DFT results

Within r2SCAN, orthorhombic AlZnP₃ (space group Pnn2) is found to have a formation enthalpy of -0.4 eV per atom.

Within r²SCAN+rVV10, rhombohedral LiTlBa₂Mg₄W₂O₂₄P₄ (space group R3) is found to have a formation enthalpy of -2.7 eV per atom.

NaAg (space group Fm-3m) was studied in r²SCAN+rVV10, where its formation enthalpy equals 0.4 eV per atom.

orthorhombic TlAg₂P₂ (space group Cmcm) was studied in r2SCAN, where its formation enthalpy equals 0.0 eV per atom.

rhombohedral Ti₄ON₃ (space group R-3m) was studied in r2SCAN, where its formation enthalpy equals -2.1 eV per atom.

orthorhombic TeO₃ (space group Cmcm) was studied in r²SCAN+rVV10, where its formation enthalpy equals -1.0 eV per atom. Experimentally, TeO3 (R-3c) has a formation enthalpy of -348 kJ/mol (298 K).

Within r²SCAN+rVV10, monoclinic SiAsSe (space group P2₁/c) is found to have a formation enthalpy of -0.3 eV per atom.

Within r2SCAN, orthorhombic BiMn₂Te (space group Pmma) is found to have a formation enthalpy of -0.2 eV per atom.

Ti6Ta3Au4C6 (space group R-3m) was studied in r2SCAN, where its formation enthalpy equals -0.8 eV per atom.

Within PBEsol, hexagonal Ti₂Hf₃C (space group P6₃/mmc) is found to have a formation enthalpy of -0.3 eV per atom.

Y4C3 (space group I-43d) was studied in r2SCAN, where its formation enthalpy equals -0.4 eV per atom.

Within HSE06, monoclinic WCuGdKO₆ (space group P2₁/m) is found to have a formation enthalpy of -2.2 eV per atom.

CuAlO2 (space group Pna21) was studied in r2SCAN, where its formation enthalpy equals -2.1 eV per atom.

Pd6In2BH (space group Fm-3m) was studied in r2SCAN, where its formation enthalpy equals -0.5 eV per atom.

Within r2SCAN, cubic FeMn₃V₄ (space group Im-3m) is found to have a formation enthalpy of -0.2 eV per atom.

Within r²SCAN0, tetragonal GaLaLi₂O₄ (space group I-42m) is found to have a formation enthalpy of -2.7 eV per atom.

Sc3Hf6Co8 (space group P2/m) was studied in r2SCAN, where its formation enthalpy equals -0.3 eV per atom.

tetragonal LiNa₁₄ (space group I4/m) was studied in r2SCAN, where its formation enthalpy equals 0.0 eV per atom.

CsSc2W6Si6N18 (space group Amm2) was studied in r2SCAN, where its formation enthalpy equals -1.1 eV per atom.

Within r2SCAN, orthorhombic Ga₅MgCa₆ (space group Cmmm) is found to have a formation enthalpy of -0.4 eV per atom.

Within r²SCAN+rVV10, La3SnC (space group Pm-3m) is found to have a formation enthalpy of -0.6 eV per atom.

monoclinic CuSe₂O₅ (space group C2/c) was studied in r²SCAN+U+rVV10, where its formation enthalpy equals -0.9 eV per atom.

Within r²SCAN+rVV10, monoclinic OsSbSe (space group P2₁/c) is found to have a formation enthalpy of -0.2 eV per atom.

Within r²SCAN+rVV10, monoclinic W₉Ag₄S₁₈I₄ (space group C2) is found to have a formation enthalpy of -0.7 eV per atom.

tetragonal Pt₃Si (space group I-4) was studied in r2SCAN, where its formation enthalpy equals -0.5 eV per atom. Measurements on Pt3Si (phase not stated) find a formation enthalpy of -210.9 kJ/mol.

cubic Al₇Zn₇Pd₁₇Ta (space group F-43m) was studied in r2SCAN, where its formation enthalpy equals -0.7 eV per atom.

VMoO5 (space group Pnma) was studied in r²SCAN+U, where its formation enthalpy equals -2.1 eV per atom.

Within r²SCAN+rVV10, trigonal Zr₄In₂C₃Bi₂ (space group P-3m1) is found to have a formation enthalpy of -0.7 eV per atom.

TaV2Ge2C2 (space group P-3m1) was studied in PBEsol, where its formation enthalpy equals -0.5 eV per atom.

orthorhombic SnScAgSe₄ (space group Imma) was studied in r2SCAN, where its formation enthalpy equals -0.9 eV per atom.

Cu8SnS6 (space group Pmn21) was studied in r2SCAN, where its formation enthalpy equals -0.2 eV per atom.

Within r²SCAN+rVV10, cubic Al₆BeAs₄Se₄ (space group F-43m) is found to have a formation enthalpy of -0.8 eV per atom.